DFT results

Formula & Space group & Theory & Remark & Bulk over shear modulus & Longitudinal sound speed [km/s] & Transverse sound speed [km/s] & Mean sound speed [km/s] & Debye temperature [K] & Minimum lattice thermal conductivity [W/(m K)] \\
\hline
LaInAl$_3$ & Imma & r2SCAN & metallic, and in good metals electrons carry most of the heat & 1.60 & 4.95 & 2.89 & 3.20 & 339 & 0.76 \\
Nb3Pt2N & P4132 & r2SCAN & metallic, and in good metals electrons carry most of the heat & 2.63 & 5.57 & 2.80 & 3.14 & 383 & 1.0 \\
C$_8$H$_4$Br$_6$ & C2/c & r2SCAN+rVV10 & - & 2.41 & 2.43 & 1.26 & 1.41 & 163 & 0.42 \\
MnInO$_3$ & P6$_3$cm & r2SCAN+U & - & 2.68 & 6.65 & 3.32 & 3.73 & 490 & 1.4 \\
LaScGe$_3$ & P6$_3$/mmc & r2SCAN & metallic, and in good metals electrons carry most of the heat & 1.66 & 4.92 & 2.84 & 3.16 & 334 & 0.75 \\
Zr$_3$Rh$_5$ & Cmcm & r2SCAN & metallic, and in good metals electrons carry most of the heat & 4.58 & 5.04 & 2.07 & 2.35 & 275 & 0.79 \\
K2Ac2Ti3O10 & I4/mmm & r2SCAN & - & 1.96 & 5.67 & 3.13 & 3.48 & 435 & 1.2 \\
ZrPtGa2 & Cmcm & r2SCAN & metallic, and in good metals electrons carry most of the heat & 2.33 & 4.82 & 2.52 & 2.82 & 328 & 0.84 \\